Calculated properties

Calculations on a full inhibitor layer of pinacolborane (bound by HBpin → BC6H12O2* + ½ H2) on bare Ru(0001) (1.57 nm² cell, 2.5 molecules per nm²) with rev-vdW-DF2//r2SCAN+rVV10 (remark: r2SCAN+rVV10 missed its lab check on layers' densities and losses) yield a mean energy of reaction per molecule of -1.11 eV and a re-adsorption reaction energy of the least strongly bound molecule of -0.87 eV.
With r2SCAN+rVV10, we obtain for a full inhibitor layer of 1-octanethiol (bound by OctSH → C8H17S* + ½ H2) on bare tungsten(110) (1.48 nm² cell, 6.1 molecules per nm²) (remark: this method missed its lab check on layers' densities and losses) a mean energy of reaction per molecule of -2.95 eV and a re-adsorption reaction energy of the least strongly bound molecule of -3.21 eV.
Calculations on a full inhibitor layer of imidazole (bound by imidazole → imidazole*) on amorphous Al2O3 with 7.2 OH per nm² (1.11 nm² cell, 1.8 molecules per nm²) with ωB97M-V//r2SCAN+rVV10 (remark: r2SCAN+rVV10 missed its lab check on layers' densities and losses; one more molecule would fit; one patch of a glass that a learned potential made; the slab has a lower form) yield a mean energy of reaction per molecule of -1.37 eV and a re-adsorption reaction energy of the least strongly bound molecule of -1.20 eV.
Calculations on a full inhibitor layer of hexanethiol (bound by HexSH + OH* → C6H13S* + H2O) on amorphous SiO2 film surface with an areal OH density of 4.1/nm² (1.45 nm² cell, 3.4 molecules per nm²) with HSE06-D3(BJ)//r2SCAN+rVV10 (remark: r2SCAN+rVV10 missed its lab check on layers' densities and losses; one patch of a glass that a learned potential made; the full layer is unfavourable at 200 °C and 100 Pa; the slab has a lower form; this layer may not form) yield a mean energy of reaction per molecule of 0.06 eV and a re-adsorption reaction energy of the least strongly bound molecule of 0.14 eV.
With r2SCAN+rVV10, we obtain for a full inhibitor layer of methanethiol (bound by MeSH → CH3S* + ½ H2) on TiN(100) (clean surface) (1.78 nm² cell, 6.2 molecules per nm²) (remark: this method missed its lab check on layers' densities and losses; its electronic state is in doubt) a mean energy of reaction per molecule of -1.19 eV and a re-adsorption reaction energy of the least strongly bound molecule of -0.66 eV.
Calculations on a full inhibitor layer of (diethylamino)trimethylsilane (bound by SiMe3(NEt2) → SiC7H18N* + ½ H2) on bare Cu(111) (1.48 nm² cell, 1.3 molecules per nm²) with RPBE//r2SCAN+rVV10 (remark: r2SCAN+rVV10 missed its lab check on layers' densities and losses; the full layer is unfavourable at 200 °C and 100 Pa; this layer may not form) yield a mean energy of reaction per molecule of 1.63 eV and a re-adsorption reaction energy of the least strongly bound molecule of 2.05 eV.
With ωB97M-V//r2SCAN+rVV10, we obtain for a full inhibitor layer of imidazole (bound by imidazole + OH* → C3H3N2* + H2O) on amorphous HfO2 with 6.7 OH per nm² (1.19 nm² cell, 3.3 molecules per nm²) (remark: r2SCAN+rVV10 missed its lab check on layers' densities and losses; one patch of a glass that a learned potential made; the full layer is unfavourable at 200 °C and 100 Pa) a mean energy of reaction per molecule of 0.18 eV and a re-adsorption reaction energy of the least strongly bound molecule of 0.38 eV.
With HSE06-D3(BJ)//r2SCAN+rVV10, we obtain for a full inhibitor layer of pyrrole (bound by pyrrole → C4H4N* + H*, opening a bond of the surface) on amorphous Si3N4 film surface with NH2 and NH site densities of 4.3 and 4.3 nm⁻², respectively (1.16 nm² cell, 1.7 molecules per nm²) (remark: r2SCAN+rVV10 missed its lab check on layers' densities and losses; one more molecule would fit; one patch of a glass that a learned potential made; sensitive to the site; the slab has a lower form; this layer may not form) a mean energy of reaction per molecule of -1.55 eV and a re-adsorption reaction energy of the least strongly bound molecule of -1.13 eV.
With r2SCAN+rVV10, we obtain for a full inhibitor layer of butanethiol (bound by BuSH → C4H9S* + H*) on bare C54-TiSi2(001) (1.57 nm² cell, 5.1 molecules per nm²) (remark: this method missed its lab check on layers' densities and losses; the slab has a lower form) a mean energy of reaction per molecule of -1.88 eV and a re-adsorption reaction energy of the least strongly bound molecule of -1.42 eV.
Calculations on a full inhibitor layer of butylphosphonic acid (bound by BuPO3H2 + OH* → PC4H10O3* + H2O) on amorphous TiO2 film surface with an areal OH density of 4.1/nm² (1.46 nm² cell, 3.4 molecules per nm²) with optB88-vdW//r2SCAN+rVV10 (remark: r2SCAN+rVV10 missed its lab check on layers' densities and losses; one patch of a glass that a learned potential made) yield a mean energy of reaction per molecule of -1.40 eV and a re-adsorption reaction energy of the least strongly bound molecule of -1.23 eV.
Calculations on a full inhibitor layer of aniline (bound by aniline → C6H6N* + H*) on RuO2(110) (clean surface) (1.18 nm² cell, 1.7 molecules per nm²) with r2SCAN+rVV10 (remark: this method missed its lab check on layers' densities and losses; another form of the layer is likelier) yield a mean energy of reaction per molecule of -2.35 eV and a re-adsorption reaction energy of the least strongly bound molecule of -2.32 eV.
Calculations on a full inhibitor layer of acetic acid (bound by AcOH + OH* → C2H3O2* + H2O) on hydroxylated m-ZrO2(-111), bridging OH coverage 4.5 nm⁻² (1.33 nm² cell, 4.5 molecules per nm²) with optB88-vdW//r2SCAN+rVV10 (remark: r2SCAN+rVV10 missed its lab check on layers' densities and losses) yield a mean energy of reaction per molecule of -0.82 eV and a re-adsorption reaction energy of the least strongly bound molecule of -0.29 eV.
With r2SCAN+rVV10, we obtain for a full inhibitor layer of methoxytrimethylsilane (bound by SiMe3(OMe) → SiC4H11O* + ½ H2) on bare molybdenum(110) (1.54 nm² cell, 2.6 molecules per nm²) (remark: this method missed its lab check on layers' densities and losses) a mean energy of reaction per molecule of -1.19 eV and a re-adsorption reaction energy of the least strongly bound molecule of -1.10 eV.
With ωB97M-V//r2SCAN+rVV10, we obtain for a full inhibitor layer of (dimethylamino)trimethylsilane (bound by SiMe3(NMe2) + H* → SiC3H9* + C2H7N) on amorphous Ta2O5 with 4.7 OH per nm² (1.27 nm² cell, 3.9 molecules per nm²) (remark: r2SCAN+rVV10 missed its lab check on layers' densities and losses; one patch of a glass that a learned potential made; the slab has a lower form) a mean energy of reaction per molecule of -1.10 eV and a re-adsorption reaction energy of the least strongly bound molecule of -0.87 eV.